First-principles data

formula  system  theory  remark  static relative permittivity ε_r (lowest principal value)  second-largest eigenvalue of the total (electronic + ionic) dielectric tensor  maximum principal static relative permittivity
perovskite-type SrTiO3 in which hafnium replaces 1 of the titanium atoms in 8 formula units  stress-free, space group R3, pseudocubic axes a ≤ b ≤ c, single domain at 0 K and fixed strain  DFT-LDA  the same calculation in r2SCAN+rVV10 missed its lab check; the cell is polar, so this may be a frozen ferroelectric's response; omits the quantum motion that keeps real SrTiO3 non-polar  117  133  133
anatase TiO2 with 3 Ge for Ti in 8 formula units  one quasi-random cell, stress-free, space group P2, the ideal anatase cell's axes a ≤ b, single domain at 0 K and fixed strain  DFT-LDA  the same calculation in r2SCAN+rVV10 missed its lab check  18.4  23.8  28.3
rocksalt-structured MgO/BeO superlattice with (001) interfaces  2 and 1 cation planes in turn, stress-free, space group Cmc21, pseudocubic axes a ≤ b, single domain at 0 K and fixed strain  DFT-LDA  not checked against measurements; the rock-salt cell is probably only metastable; functionals give different forms of the rock-salt cell; functionals disagree over twofold along one direction; functionals give different space groups; r2SCAN+rVV10 misses the rise in permittivity seen in real (Be,Mg)O films  10.4  10.5  33.8
perovskite-type SrTiO3 in which barium replaces 4 of the strontium atoms in 8 formula units  one quasi-random cell, (001) film at 0% biaxial strain, space group Cc, pseudocubic axes a ≤ b, single domain at 0 K and fixed strain  DFT (PBEsol)  the same calculation in r2SCAN+rVV10 missed its lab check; functionals disagree over twofold along one direction; for one orientation of the dopants; the cell is polar, so this may be a frozen ferroelectric's response; omits the quantum motion that keeps real SrTiO3 non-polar  64.1  134  143
Mg-doped rutile TiO2 with 1 Mg replacing Ti and 1 O vacancy per 8 formula units  most stable configuration found, (110)-oriented film, 0% in-plane biaxial strain, Cm symmetry, axes of the ideal rutile cell, a ≤ b, monodomain, fixed strain, 0 K  r2SCAN+rVV10 with PBEsol's Born charges and ε∞  this method missed its lab check; for one orientation of the dopants; the cell is polar, so this may be a frozen ferroelectric's response; undoped rutile TiO2 comes out much too soft  66.1  69.2  101
perovskite SrTiO3 with 1 Ba for Sr in 4 formula units  (001) film at +3% biaxial strain, space group Pmm2, pseudocubic axes a ≤ b, single domain at 0 K and fixed strain  r2SCAN+rVV10 with PBEsol's Born charges and ε∞  this method missed its lab check; for one orientation of the dopants; the cell is polar, so this may be a frozen ferroelectric's response; its symmetry isn't settled; omits the quantum motion that keeps real SrTiO3 non-polar  26.7  56.9  65.6
perovskite-type BiAlO3  sp. gr. R3c, zero-stress lattice held fixed, one domain at 0 K, pseudocubic a, b, c from shortest to longest  DFT (PBEsol)  not checked against measurements; the cell is polar, so this may be a frozen ferroelectric's response  34.2  63.6  63.6
perovskite SrTiO3  stress-free, space group R3c, pseudocubic axes a ≤ b ≤ c, single domain at 0 K and fixed strain  DFT (PBEsol)  the same calculation in r2SCAN+rVV10 missed its lab check; a very soft mode makes the permittivity uncertain along one axis; functionals disagree on whether it's polar; the soft mode is very sensitive to the pseudopotentials; the cell is polar, so this may be a frozen ferroelectric's response; its symmetry isn't settled; omits the quantum motion that keeps real SrTiO3 non-polar  158  385  419
TiO2 (rutile)  (101) film strained 25% of the way to the lattice of RhO2, space group P21/c, the ideal rutile cell's axes, single domain at 0 K and fixed strain  r2SCAN+rVV10 with PBEsol's Born charges and ε∞  this method missed its lab check; functionals disagree over twofold along one direction; undoped rutile TiO2 comes out much too soft  228  250  382
TiO2 in the rutile structure with Hf occupying 1 of the Ti sites in 8 formula units  (101)-oriented film, in-plane lattice fixed to that of SnO2, space group P1, axes as in undistorted rutile, single-domain state at 0 K, strain held fixed  DFT (PBEsol)  the same calculation in r2SCAN+rVV10 missed its lab check; for one orientation of the dopants; the cell is polar, so this may be a frozen ferroelectric's response; undoped rutile TiO2 comes out much too soft  54.6  79.2  165
anatase TiO2 with 2 La for Ti and 1 Mo for Ti in 8 formula units  lowest arrangement found, stress-free, space group P1, the ideal anatase cell's axes a ≤ b, single domain at 0 K and fixed strain  DFT-LDA  the same calculation in r2SCAN+rVV10 missed its lab check; the anatase cell is probably only metastable; the anatase cell is partly reconstructed  16.5  30.0  40.1
aluminum-doped TiO2 anatase (2 Al in place of titanium and 1 vacant oxygen site in 8 formula units)  lowest arrangement found, (101) film at -2% biaxial strain, space group P-1, the ideal anatase cell's axes, single domain at 0 K and fixed strain  r2SCAN+rVV10 with PBEsol's Born charges and ε∞  this method missed its lab check; the anatase cell is partly reconstructed; functionals give different space groups; for one orientation of the dopants  14.6  18.8  22.6
rutile TiO2 codoped with 1 Er_Ti and 1 Ta_Ti per 8 f.u.  lowest-energy configuration found, relaxed at zero stress, space group Cm, ideal rutile axes a ≤ b, single domain, clamped, 0 K  r2SCAN+rVV10 with PBEsol's Born charges and ε∞  this method missed its lab check; a very soft mode makes the permittivity uncertain along one axis; the cell is polar, so this may be a frozen ferroelectric's response; undoped rutile TiO2 comes out much too soft  100  113  327
anatase TiO2 with 2 Bi for Ti and 1 O vacancy in 8 formula units  lowest arrangement found, stress-free, space group P-1, the ideal anatase cell's axes a ≤ b, single domain at 0 K and fixed strain  r2SCAN+rVV10 with PBEsol's Born charges and ε∞  this method missed its lab check; the anatase cell is probably only metastable  19.9  24.2  41.7
Ruddlesden-Popper Sr3Zr2O7  (001) film at +2% biaxial strain, space group Cmc21, the ideal Ruddlesden-Popper cell's axes a ≤ b, single domain at 0 K and fixed strain  r2SCAN+rVV10 with PBEsol's Born charges and ε∞  not checked against measurements; the cell is polar, so this may be a frozen ferroelectric's response  17.1  30.5  50.9
Ruddlesden-Popper phase Sr3Sn2O7  stress-free, space group Cmc21, the ideal Ruddlesden-Popper cell's axes a ≤ b, single domain at 0 K and fixed strain  DFT (PBEsol)  not checked against measurements  13.2  15.5  20.0
perovskite SrTiO3 with 1 Y substituting for Ti and 1 H interstitial per 8 formula units  most favorable arrangement found, cell and ions relaxed, space group P1, pseudo-cubic axes with a ≤ b ≤ c, monodomain fixed-strain response at 0 K  DFT-LDA  the same calculation in r2SCAN+rVV10 missed its lab check; the cell is polar, so this may be a frozen ferroelectric's response; omits the quantum motion that keeps real SrTiO3 non-polar  43.3  67.1  79.4
perovskite-type BaZrO3  epitaxial (001) film at 0% misfit strain, I4/mcm symmetry, a_pc ≤ b_pc, single-domain state at 0 K, strain held fixed  r2SCAN+rVV10 with PBEsol's Born charges and ε∞  not checked against measurements; its symmetry isn't settled  48.3  49.2  49.2
TiO2 (rutile)  (001)-oriented film under +1% biaxial strain, space group P42/mnm, axes of the ideal rutile cell with a ≤ b, single domain, 0 K, constant strain  DFT-LDA  the same calculation in r2SCAN+rVV10 missed its lab check; undoped rutile TiO2 comes out much too soft  289  289  520
perovskite SrTiO3 with 1 Zr for Ti in 4 formula units  (001) film clamped to the lattice of SrMoO3, space group P1, pseudocubic axes a ≤ b, single domain at 0 K and fixed strain  DFT (PBEsol)  the same calculation in r2SCAN+rVV10 missed its lab check; for one orientation of the dopants; the cell is polar, so this may be a frozen ferroelectric's response; omits the quantum motion that keeps real SrTiO3 non-polar  50.4  71.5  87.5
rutile-based superlattice of TiO2 and ZrO2 layered parallel to the (110) plane  2/2 cation-layer stacking, stress-free P-1 structure, ideal rutile axes, a ≤ b, monodomain, clamped-cell response at 0 K  r2SCAN+rVV10 with PBEsol's Born charges and ε∞  this method missed its lab check; undoped rutile TiO2 comes out much too soft  25.1  50.9  77.1
TiO2 in the rutile structure with Ge occupying 1 of the Ti sites in 8 formula units  (110)-oriented film under 0% biaxial strain, space group C2/m, axes of the ideal rutile cell with a ≤ b, single domain, 0 K, constant strain  DFT (PBEsol)  the same calculation in r2SCAN+rVV10 missed its lab check; for one orientation of the dopants; undoped rutile TiO2 comes out much too soft  98.4  185  202
perovskite-type BaTiO3  (001) film at +2% biaxial strain, space group Amm2, pseudocubic axes a ≤ b, single domain at 0 K and fixed strain  DFT (PBEsol)  the same calculation in r2SCAN+rVV10 missed its lab check; the cell is polar, so this may be a frozen ferroelectric's response  22.6  37.6  137
anatase polymorph of TiO2 with 1 Gd and 1 Ta incorporated substitutionally at Ti sites for every 8 formula units  lowest-energy arrangement identified, zero stress, space group P1, ideal anatase setting with a ≤ b, monodomain, clamped (constant-strain) response at 0 K  DFT-LDA  the same calculation in r2SCAN+rVV10 missed its lab check; the cell is polar, so this may be a frozen ferroelectric's response  22.1  45.5  91.3
rutile TiO2 with 2 Al for Ti and 1 O vacancy in 8 formula units  lowest arrangement found, (101) film strained 50% of the way to the lattice of RuO2, space group P1, the ideal rutile cell's axes, single domain at 0 K and fixed strain  DFT-LDA  the same calculation in r2SCAN+rVV10 missed its lab check; undoped rutile TiO2 comes out much too soft  27.7  35.8  67.0
TiO2 (rutile)  (101) film strained 25% of the way to the lattice of MoO2, space group P1, the ideal rutile cell's axes, single domain at 0 K and fixed strain  r2SCAN+rVV10 with PBEsol's Born charges and ε∞  this method missed its lab check; its symmetry isn't settled; undoped rutile TiO2 comes out much too soft  215  277  520
(Lu, F) co-doped rutile TiO2 with 1 Lu replacing Ti and 1 F replacing O in 8 formula units  minimum-energy arrangement among those tried, cell and ions relaxed to zero stress, Imm2, a ≤ b along the undistorted rutile axes, single-domain state, fixed cell, 0 K  r2SCAN+rVV10 with PBEsol's Born charges and ε∞  this method missed its lab check; undoped rutile TiO2 comes out much too soft  67.4  81.7  122
perovskite cell of 8 CaTiO3 units with co-substitution of 1 Ca by La and 1 O by N  most favorable arrangement found, cell and ions relaxed, space group P1, pseudo-cubic axes with a ≤ b ≤ c, monodomain fixed-strain response at 0 K  r2SCAN+rVV10 with PBEsol's Born charges and ε∞  this method missed its lab check; functionals disagree on how polar it is; the cell is polar, so this may be a frozen ferroelectric's response; r2SCAN+rVV10 overestimates undoped CaTiO3's permittivity  151  195  322
perovskite-type SrZrO3  epitaxial (001) film at -2% misfit strain, P21/m symmetry, a_pc ≤ b_pc, single-domain state at 0 K, strain held fixed  r2SCAN+rVV10 with PBEsol's Born charges and ε∞  not checked against measurements  25.7  28.9  42.1
Ruddlesden-Popper phase Ca2ZrO4  (001) film at 0% biaxial strain, space group Pbca, the ideal Ruddlesden-Popper cell's axes a ≤ b, single domain at 0 K and fixed strain  DFT (PBEsol)  not checked against measurements  15.4  24.9  26.1
rutile TiO2 with 2 Gd for Ti and 1 O vacancy in 8 formula units  lowest arrangement found, stress-free, space group C2, the ideal rutile cell's axes a ≤ b, single domain at 0 K and fixed strain  DFT-LDA  the same calculation in r2SCAN+rVV10 missed its lab check; undoped rutile TiO2 comes out much too soft  14.1  38.8  50.0
perovskite LaScO3  (001) film at +1% biaxial strain, space group P21/m, pseudocubic axes a ≤ b, single domain at 0 K and fixed strain  DFT (PBEsol)  not checked against measurements  29.5  34.7  35.7